Calculated properties

rev-vdW-DF2 predicts that HCOOH* on Cl-precovered Rh(111), 6.0 Cl nm⁻² (cell cross-section 1.01 nm^2) has a d_min(O–Rh), adsorbate O to surface Rh of 2.16 angstrom, a r_max(O–C), adsorbate-internal bonds of 1.31 angstrom, an adsorbate C–H bond length of 1.10 angstrom and an adsorbate O–H bond length of 1.01 angstrom.